Simulation summary

r²SCAN predicts that BiRhDy (P-62m, #189) has an atomic volume of 22.1 Å3/atom. PBEsol, at the ground state's structure predicts that gadolinium aluminium garnet (Gd3Al5O12) (Ia-3d, #230) has an estimated depth of the Ce³⁺ 5d level below the conduction band edge of 0.58 eV. r²SCAN+D4 predicts that germanium(II) telluride (GeTe) (Cmcm, #63) has a total magnetic moment per atom of 0.00 μB per atom. r²SCAN+rVV10 predicts that BiTl2SbTe4 (P2/m, #10) has an atomic volume of 34.0 Å3/atom. r²SCAN gives Mo6InKS6 (P-6, #174) a density ρ of 5.17 g/cm3, an energy relative to competing phases of 14 meV atom⁻¹, a cohesive energy (E_coh) of 4.69 eV/atom and a N(EF) of 0.01 per eV per atom. r²SCAN gives the (101) surface of MoTaTi4 (C2/m, #12) an E_vac − EF of 3.42 eV. RPBE gives the (110) surface of Co5Ti4Y (P4/mmm, #123) (slab: large) an energy of carbon adsorption with the revised Perdew–Burke–Ernzerhof (RPBE) functional of 1.09 eV, an energy of oxygen adsorption with the revised Perdew–Burke–Ernzerhof (RPBE) functional of -2.26 eV and a DFT-RPBE ΔΔE_ads(C − O) of 3.346 eV. HSE predicts that TeSe3O (P1, #1) has a calculated smallest direct gap of 2.11 eV and a calculated band gap including spin-orbit coupling of 1.71 eV.